RPBE//rev-vdW-DF2 predicts that the reaction CH3CHCH2* → CH2CHCH2* + H* on Ni-terminated δ-Ni2Si(100) (axes b < a < c) (remark: not checked against measurements) has a reaction energy with each species adsorbed separately of 0.34 eV.

rev-vdW-DF2 gives the surface step MoO₂Cl₂* + H* ⟶ MoO₂Cl* + HCl* on Mo₅Si₃(110) terminated by Si (remark: this method puts whole depositions too far uphill) a reaction energy with each species adsorbed separately of 1.12 eV.

r2SCAN+rVV10//rev-vdW-DF2 gives the decomposition of surface-bound CH₃NHCH₂ to surface-bound CH₃NHCH and hydrogen adatom on Ru(0001) (remark: not checked against measurements) a reaction energy with each species adsorbed separately of -0.25 eV.

r2SCAN+rVV10//rev-vdW-DF2 gives the elementary step *SiCl₂F → *SiCl₂ + *F on the Ni/Si-terminated (010) facet of NiSi in the cell setting with b < a < c (remark: not checked against measurements) a reaction energy with each species adsorbed separately of -0.76 eV.